Simulation summary

When a Ga atom (bonded to 4 O at 1.80 to 1.92 Å) in amorphous InGaZnO4 (defect-free, quenched sample 1) is calculated with LAK on r2SCAN geometries (remark: such values missed their lab check; a learned potential made the glass), the ⁷¹Ga quadrupole coupling C_Q (eQV_zz/h) is 12.7 MHz.